Calculated properties

formula & symmetry & method & result \\
\hline
rhodium zinc germanide (RhZn$_{2}$Ge) & P6$_{3}$/mmc & DFT-r2SCAN & permittivity at 633 nm (ε1) 7.8; permittivity at 633 nm (ε2) 15 \\
iron tin phosphide (Fe$_{2}$SnP) & Pmmn & DFT-r2SCAN & elastic constant (C11) 115 GPa; elastic constant (C12) 64.4 GPa; elastic constant (C13) 56.8 GPa; elastic constant (C22) 193 GPa; elastic constant (C23) 61.5 GPa; elastic constant (C33) 178 GPa \\
Mg2Rh3O8 & C2/m & DFT-r2SCAN & mean Bader charge (Mg) 1.76 e; mean Bader charge (Rh) 1.61 e; mean Bader charge (O) -1.04 e \\
terbium platinum phosphide (TbPtP) & P-6m2 & DFT-r2SCAN & permittivity at 633 nm (ε1) 1.9; permittivity at 633 nm (ε2) 13 \\